GGA-PBE gives the (0001) surface of 4H-Ge (space group P63/mmc) (13.1 Å film, hydrogen-capped) a CBM depth below vacuum of 4.11 eV.
LDA predicts that a sheet of PbSnI6 (space group R3) (2 layers) has a CBM depth below vacuum of 5.56 eV.
HSE06@PBE predicts that a (110)-oriented InAlN2 surface (space group P4/mmm, No. 123) (6.6 Å thick layer) has a CBM depth below vacuum of 3.13 eV.
LDA gives a (11-20)-oriented Zn3Cd2S4Se surface (space group R3m, No. 160) (8.0 Å thick layer) a CBM depth below vacuum of 4.27 eV.